r2SCAN+rVV10 gives an I atom (bonded to Hf, and to Mo of the surface) of intact adsorbed HfI4 on Mo(110), with half a layer of O in threefold hollows (2×1) (coverage 0.89 per nm²) a bond distance R(I–Hf) of 2.89 Å, an I–Mo(surf) bond length of 2.88 Å and a height above the topmost non-hydrogen atom of the adsorbate-free surface of 1.7 Å.
r2SCAN+rVV10 gives an I atom (in HfI3; bonded to Hf, and to Hf of the surface; one of 2 alike) of reacted HfI4 (split into HfI3 (on Hf and O) and I (on Hf)) on hydroxylated m-HfO2(-111) with terminal and bridging OH coverages of 2.3 and 2.3 nm⁻² (at a coverage of 0.76/nm²) (remark: other products may be lower) a bond distance R(I–Hf) of 2.83 Å, an I–Hf(surf) bond length of 3.21 Å and a height above the topmost non-hydrogen atom of the adsorbate-free surface of 1.4 Å.
r2SCAN+rVV10 gives an I atom (bonded to Hf, and to Al of the surface) of intact adsorbed HfI4 on amorphous Al2O3 surface at a coverage of 7.2 OH per nm² (at a coverage of 0.90/nm²) (remark: one small patch, and a learned potential made the glass; the surface is metastable, as it has a lower form; a bond of the surface opens) a bond distance R(I–Hf) of 2.92 Å, an I–Al(surf) bond length of 2.81 Å and a height above the topmost non-hydrogen atom of the adsorbate-free surface of 0.7 Å.
r2SCAN+rVV10 predicts that an I atom (bonded to Hf, and to 3 Ru of the surface; one of 2 alike) of intact adsorbed HfI4 on adsorbate-free Ru (0001) facet (at a coverage of 0.99/nm²) (remark: partly dissociated, with a bond stretched by over 18%) has a bond distance R(I–Hf) of 3.17 Å, a shortest I–Ru bond length to the surface of 2.74 Å, a d_max(I–Ru_surf) of 2.83 Å and a height above the topmost non-hydrogen atom of the adsorbate-free surface of 2.3 Å.